Ag3Cu3P2S8 in P1, at 300 K by r2SCAN meta-GGA → cubic forces at classical thermal displacements percent of harmonic 22, four phonon percent of heat carrying phonons scattering 23, tunnelling percent of conductivity 29
post-perovskite MgGeO3 in Cmcm by r2SCAN meta-GGA → mean on site force constant (Mg) 133 N/m, mean on site force constant (Ge) 439 N/m, mean on site force constant (O) 249 N/m
Y2ZnSe4 in Fd-3m, at 600 K by r2SCAN+rVV10 → frequency below which heat is carried in 100 nm grains (50%) 42 cm-1, frequency below which heat is carried in 100 nm grains (90%) 125 cm-1
Li₂Ga₂GeS₆ in Fdd2, #43 by r2SCAN meta-GGA → strongest infrared line 218 cm-1, strongest infrared line's intensity 471 km/mol, total infrared intensity 3992 km/mol, highest polar longitudinal frequency 426 cm-1